DFT results

compound, case, method, remark, transition level above valence band of 4H-SiC (-1/-2) [eV], transition level below conduction band of 4H-SiC (-1/-2) [eV], transition level above valence band of amorphous SiO2 (-1/-2) [eV], transition level below conduction band of amorphous SiO2 (-1/-2) [eV]
a Si vacancy near the interface of SiO2 on 4H-SiC(1-100), "0.2 Å into the 4H-SiC from interface 2, at a site bonded to 3 C + 1 O", HSE, one site in one model; a metastable level; a broken-symmetry spin state; this method missed its lab check, 2.20, 0.94, 4.70, 2.78